{"formula": "Sc2ZnS", "sg": "P63/mmc", "xc": "DFT-r2SCAN", "shear modulus [GPa]": 43, "Young modulus [GPa]": 110}
{"formula": "Ag6Pb3ZnFe2S12", "sg": "I-4", "xc": "DFT-HSE06", "theoretical E_g [eV]": 0.00}
{"formula": "AgZn2AlSe4", "sg": "I-42m, no. 121", "xc": "DFT-HSE06", "formation energy from the elements [eV per atom]": -0.81}
{"formula": "Ni3Cu13", "sg": "Amm2, no. 38", "case": "(111) face, no spin", "xc": "DFT-r2SCAN", "surface formation energy [J/m²]": 1.78}